PBEsol gives Si: the Si(001) surface with 1 N, 1 O and 1 Si added, structure 23b218 an energy relative to the starting structure of 0.62 eV.